DFT results

WC gives CoAu7 [Fm-3m] (remark: not the ground state) a volume of 16.5 Å³/atom. r2SCAN+SOC gives Cu2SnTe3 [Imm2] (+1.5% biaxial strain in the (010) plane) a volume of 29.3 Å³/atom. r2SCAN predicts that RuCu4Ni4 [I4/mmm] has a volume of 11.4 Å³/atom. BEEF-vdW gives C18H12Br4 [P-1] (external pressure of 6 GPa) a volume of 10.4 Å³/atom.